Computed values

When CaMg2WO6 (space group R3) is calculated with r2SCAN+D3(BJ) (remark: doubtful), the electron effective mass is 2.71 m_e.